Computed values

| formula | symmetry | system | method | remark | result |
|---|---|---|---|---|---|
| t-Hf₀.₅Zr₀.₅O₂:Mg (P42/nmc) with 6.25% Mg on the cation sublattice and 3.12% charge-compensating V_O on the O sublattice | - | ε_xx = ε_yy = 0% referred to the polar phase's (001) plane, this phase's own lowest-energy orientation, one SQS realization, Hf₁₅Zr₁₅Mg₂O₆₂ | r²SCAN+rVV10 | the tetragonal cell is distorted, and is tetragonal only on average | mass per unit volume 7.923 g cm⁻³; effective polar vibrational mode frequency 238 cm-1 |
| polar orthorhombic (Pca21) Hf0.5Zr0.5O2 with Mn on 9.38% of the cation sites and compensating vacancies on 4.69% of the O sites | - | stress-free, one quasi-random Zr15Hf14Mn3O61 cell | r²SCAN+rVV10 | - | mass per unit volume 7.781 g cm⁻³; effective polar vibrational mode frequency 287 cm-1 |
| a-Ni₆₀Nb₄₀ | - | nspin = 1 | PBEsol on rescaled r²SCAN cells | not checked against measurements; a learned potential made the glass | specific mass 9.04 g cm⁻³ |
| wz-AlN with a cation-site Gd concentration of 8.33% | - | (0001) epitaxial film, +1% biaxial strain, alloy modeled by one Al₄₄Gd₄N₄₈ SQS | r²SCAN+rVV10 | - | mass per unit volume 3.882 g cm⁻³; effective polar phonon frequency perpendicular to the c axis 617 cm-1; effective polar phonon frequency along the c axis 554 cm-1 |
| monoclinic (P21/c) HfO2 with Mg on 3.12% of the cation sites and compensating vacancies on 1.56% of the O sites | - | clamped to the polar phase's (111) plane at -3% biaxial strain, in its own lowest orientation, one quasi-random Hf31MgO63 cell | r²SCAN+rVV10 | the monoclinic phase is strongly distorted | mass per unit volume 10.119 g cm⁻³; effective polar vibrational mode frequency 315 cm-1 |
| polar orthorhombic Hf₀.₅Zr₀.₅O₂ (space group 29) with a cation-site Ce fraction of 9.38% | - | no applied stress, one SQS realization with cell contents Zr₁₅Hf₁₄Ce₃O₆₄ | r²SCAN+rVV10 | - | mass per unit volume 8.046 g cm⁻³; effective polar vibrational mode frequency 295 cm-1 |
| polar orthorhombic (Pca21) ZrO2 with Ga on 6.25% of the cation sites and compensating vacancies on 1.56% of the O sites | - | (111) film at +1% biaxial strain, one quasi-random Zr30Ga2O63 cell | r²SCAN+rVV10 | - | mass per unit volume 5.921 g cm⁻³; effective polar vibrational mode frequency 278 cm-1 |
| Dy-substituted polar orthorhombic HfO₂ with Dy on 18.8% of cation sites and 4.69% of the O sites vacant to compensate it | - | no applied stress, one SQS realization with cell contents Hf₂₆Dy₆O₆₁ | r²SCAN+rVV10 | the polar phase is strongly distorted | mass per unit volume 10.043 g cm⁻³; effective polar vibrational mode frequency 268 cm-1 |
| NbSi2 | P6222 | randomly placed Si vacancies, 12.2 per 100 lattice sites, or 18% of the Si sites | DFT (PBEsol) | many defects may have changed form on relaxing; not fully relaxed | mass per unit volume 5.53 g cm⁻³; (V − V_perfect)/V_perfect at equal number of lattice sites (uncertainty ≥ 0.5 pp) -3.8 % |
| tetragonal (P42/nmc) ZrO2 with Al on 3.12% of the cation sites and F on 1.56% of the anion sites | - | stress-free, one quasi-random Zr31AlO63F cell | r²SCAN+rVV10 | - | mass per unit volume 6.013 g cm⁻³; effective polar vibrational mode frequency 216 cm-1 |
| tetragonal CuAl₂ | I4/mcm, no. 140 | randomly located carbon interstitial defects (C_i), defect-to-lattice-site ratio 6.2:100 | DFT (PBEsol) | - | mass per unit volume 4.46 g cm⁻³; (V − V_perfect)/V_perfect at equal number of lattice sites (uncertainty ≥ 0.5 pp) 2.7 % |
| B4 Zn₀.₆₇Mg₀.₃₃O with 4.17 uncompensated O vacancies per 100 O sites | - | no applied stress, one SQS realization with cell contents Zn₃₂Mg₁₆O₄₆ | r²SCAN+rVV10 | - | mass per unit volume 4.852 g cm⁻³; effective polar phonon frequency perpendicular to the c axis 430 cm-1; effective polar phonon frequency along the c axis 400 cm-1 |
| cubic Mo | Im3̄m, no. 229 | randomly located carbon interstitial defects (C_i), defect-to-lattice-site ratio 12.0:100 | DFT (PBEsol) | - | mass per unit volume 10.0 g cm⁻³; (V − V_perfect)/V_perfect at equal number of lattice sites (uncertainty ≥ 0.5 pp) 6.3 % |
| t-ZrO₂:Dy (P42/nmc) with 6.25% Dy on the cation sublattice and 1.56% charge-compensating V_O on the O sublattice | - | no applied stress, one SQS realization with cell contents Zr₃₀Dy₂O₆₃ | r²SCAN+rVV10 | - | mass per unit volume 6.260 g cm⁻³; effective polar vibrational mode frequency 226 cm-1 |
| solid CH3NOSi (SMILES O=C=N[SiH3]) | - | molecular solid crystallizing in Pnma with 4 formula units in the primitive cell | rev-vdW-DF2 | - | volumetric mass density 1.373 g cm⁻³; shortest unit-cell edge 6.387 angstrom; second-shortest cell length 7.004 angstrom; largest unit cell dimension 7.908 angstrom; lowest optical phonon frequency at q = 0 49 cm-1 |
| monoclinic ZrO₂, space group P21/c, doped with magnesium (3.12% of cation sites) and containing 1.56% compensating oxygen vacancies | - | ε_xx = ε_yy = 0% referred to the polar phase's (001) plane, this phase's own lowest-energy orientation, one SQS realization, Zr₃₁MgO₆₃ | r²SCAN+rVV10 | - | mass per unit volume 5.760 g cm⁻³; effective polar vibrational mode frequency 351 cm-1 |